With HSE, we obtain for $\mathrm{Cu_{Zn}}$-$\mathrm{H_{i}}$ in wurtzite zinc(II) oxide (net spin 1 μB at charge +1 and 0 μB at charge 0) a mass-weighted lattice relaxation ΔQ between the +1 and 0 charge states of 2.77 amu^½ Å and a maximum atomic displacement between charge states +1 and 0 of 0.26 angstrom. Calculations on the band of the O-H stretch of hydrogen-bonded OH bonded to two Hf (one mode per cell) at the reacting site before the step O-H* + O-Hf(OH)3* → (O)2Hf(OH)2* + H2O (earlier: HfCl4 binds at O-H and loses Cl as HCl, then H2O replaces the grafted group's Cl with OH, releasing HCl (three times)) on hydroxylated monoclinic HfO2(-111), with 2.3 terminal OH and 2.3 bridging OH per nm² (1.3 nm² cell) with GGA-PBEsol (remark: such values missed their lab check in r2SCAN+rVV10) yield a harmonic normal-mode frequency of 2590 cm-1. Calculations on AlI3 adsorbed on Al-terminated γ-TiAl(110) precovered with 4.4 N(CH3)2 per nm² (1.37 nm² cell) with rev-vdW-DF2 (remark: the surface itself rearranges; the layer rearranges into a higher form than its reference, and a lower one may exist) yield a q$_{Bader}$(ads) of 0.05 e, a work function change upon adsorption, ΔΦ of 1.02 eV and a harmonic ν$_{max}$ of the adsorbate of 362 cm-1. With r2SCAN+rVV10, we obtain for a neutral N atom on Si's site in clean Si(001)-(2×1) capped with a single atomic layer of As (2.36 nm² cell) a mean host–N bond length for substitutional N in the ninth atomic layer of 1.84 angstrom. With RPBE on rescaled r2SCAN geometries, we obtain for an unsupported (110) film with a thickness of 0.78 nm, made of tantalum mononitride [Fm$\bar{3}$m, #225] (5 atomic layers) (remark: not checked against measurements) an energy per atom relative to the bulk crystal at 0 K of 0.284 eV per atom and an effective surface energy γ$_{eff}$ at 0 K (excess energy per nominal area) of 1.64 J m⁻². Calculations on an O atom (bonded to H and C, and to La of the surface; donating an H bond to O) of intact adsorbed acetylacetone (enol) on bare hexagonal La2O3(0001) (coverage 0.83 per nm²) with r2SCAN ΔSCF on r2SCAN+rVV10 geometries (remark: its lab check passed, but had no case like this; the substrate's O line converged slowly; at best metastable, as a reacted form is lower; a little less sure, as it converged slowly) yield an oxygen 1s core-electron binding energy shift (ΔCEBE) from the same level in the substrate of 3.54 eV and an O 1s core-level shift from the substrate line (final-state part only) of 1.64 eV. Calculations on the reaction PHC(CH3)3* → PH2* + CH2C(CH3)2(g) (β-hydride elimination; the group's β H atom goes to the P atom that bore the alkyl) at the two atoms of one dimer (Ge-PHC(CH3)3 and Ge-H) on otherwise H-covered Ge(001)-2×1 (2.56 nm² cell) with transition-state theory on HSE06-D3(BJ)//r2SCAN+rVV10 (remark: not checked against measurements; a lower path may exist; its electronic state is in doubt) yield a log10 of k in 1/s for the activated step at a temperature of 300 °C of -8.4, a log10 of k in 1/s for the activated step at a temperature of 400 °C of -4.9 and a log10 of k in 1/s for the activated step at a temperature of 500 °C of -2.3. Calculations on the gas-phase ligand exchange Rh(EtCp)(CO)2 + AlH3 → RhH(CO)2 + AlH2(EtCp) with r2SCAN-D4//ωB97X-D3(BJ) (remark: not checked against measurements) yield a singlet TS enthalpy at 298 K with respect to the isolated reactants (step 2 of 2) of -48.5 kJ/mol. With r2SCAN with half a core hole, we obtain for an O atom (neighbours Ga at 1.82 Å (which has 4 O), Zn at 1.93 Å (4 O), Zn at 1.94 Å (4 O)) in amorphous Ga-Zn oxide (Ga:Zn = 2:1) (defect-free, quenched sample 2, 1 eV broadening, energy scale calibrated to ZnO's measured peak) (remark: not checked against measurements; a learned potential made the glass) an O K-edge XANES peak height (absolute cross section, peak 1 of 2) of 1.45 Mb and an O K-edge XAS peak cross-section (peak 2 of 2) of 0.53 Mb. Calculations on a Si atom (bonded to 1 O at 1.77 Å, 2 Si at 2.42 to 2.43 Å and 1 Hf at 3.08 Å; 1.3 Å from the defect's centre; 0.1 Å into the Si from the interface) at an O vacancy (charge 0; 1.0 Å into the amorphous HfO2 from the interface) in a stack of HfO$_2$/Si(001) stack with HSE06 ΔSCF (remark: atoms' shifts narrowly missed their lab check; one small model of the interface; the frozen core made Si's shifts 12% too large in test molecules) yield a Si 2p core-level shift (CLS) referenced to the same atom in the defect-free cell of -0.99 eV. With HSE, we obtain for $\mathrm{N_{O}}$-$\mathrm{N_{O}}$ in hafnon (hafnium orthosilicate) (charge +1, spin 1/2, about C1 symmetry, nucleus: N with 1 N at 1.37 Å, 1 Si at 1.76 Å and 2 Hf at 2.25 to 2.39 Å, part of the defect, 1.37 Å from the atom with the most spin) (remark: a lower, rearranged state exists) a l = 1 component of the spin population in the atom's PAW sphere of 0.145 electrons. With r²SCAN, we obtain for V-segregated Mo(001)/TiN(001) coincidence interface (substituting for Mo 1.8 Å from the interface plane, one solute atom per 0.79 nm², matched at 8:9 surface cells, rotated by 45°, TiN strained by -0.7% and -0.7%) (remark: not checked against measurements; an idealized interface, with no sites tried inside the TiN) an E$_{seg}$ vs. substitutional solute in bulk Mo (E$_{seg}$ < 0: segregation favored) of -0.06 eV.